{"compound": "cubic ordered In0.25Al0.75P", "space_group": "P-43m", "system": "silicon interstitial (Si_i), atomically ordered alloy", "method": "DD-RSH-CAM", "remark": "the guest may have taken a host atom's site", "distance from the Si atom to its nearest neighbour, P (charge +4) [Å]": 2.25, "distance from the Si atom to its nearest neighbour, P (charge 0) [Å]": 2.27}